Computed values

When the gas-phase reaction Ga(NMe2)3 → GaH(NMe2)2 + MeN=CH2 is calculated with ωB97M(2)//PBE0-D3(BJ) (remark: not checked against measurements), the molar enthalpy of reaction, Δ_rH_m, at 298 K is 111.8 kJ/mol.
We ran rev-vdW-DF2//PBE0-D3(BJ) on the gas-phase reaction CoCp(CO)2 → CoCp(CO) + CO (remark: the same calculation in ωB97M-V missed its lab check) and found that its 298 K enthalpy of reaction is 226.6 kJ/mol.
We ran r2SCAN-D4//PBE0-D3(BJ) on the gas-phase reaction Ru(acac)3 + NH3 → Ru(NH2)(acac)2 + Hacac (acac: acetylacetonato) (remark: not checked against measurements) and found that its molar enthalpy of reaction, Δ_rH_m, at 298 K is 137.0 kJ/mol.
We ran PBE0-D3(BJ)//ωB97X-D3(BJ) on the gas-phase reaction MoOF4 + SiH3OH → Mo(OSiH3)(OH)F4 (second reactant: a molecular model of a lone silanol, in its smallest model; surface modeled: silica) (remark: not checked against measurements) and found that its H(products) − H(reactants) at 298 K is 12.9 kJ/mol.
When the gas-phase ligand exchange Pt(CH3)2(cod) + Si2H6 → PtH(CH3)(cod) + CH3SiH2SiH3 (cod: 1,5-cyclooctadiene) is calculated with ωB97M-V//ωB97X-D3(BJ) (remark: not checked against measurements), the H(products) − H(reactants) at 298 K is -35.7 kJ/mol, the Gibbs free energy of reaction at 100 °C and 1 bar is -45.7 kJ/mol, the Gibbs free energy of reaction at 200 °C and 1 bar is -48.2 kJ/mol, the Gibbs free energy of reaction at 300 °C and 1 bar is -50.7 kJ/mol and the Gibbs free energy of reaction at 400 °C and 1 bar is -53.2 kJ/mol.
We ran ωB97M(2)//PBE0-D3(BJ) on the gas-phase reaction BMe3 + H2O → BMe2(OH) + CH4 and found that its molar enthalpy of reaction, Δ_rH_m, at 298 K is -136.9 kJ/mol.
We ran r2SCAN+rVV10//PBE0-D3(BJ) on the gas-phase reaction CH3Br → CH3 + Br and found that its 298 K enthalpy of reaction is 278.9 kJ/mol.
We ran r2SCAN-D4//PBE0-D3(BJ) on the gas-phase reaction AlEt2Cl + HF → AlEt2F + HCl and found that its molar enthalpy of reaction, Δ_rH_m, at 298 K is -21.0 kJ/mol.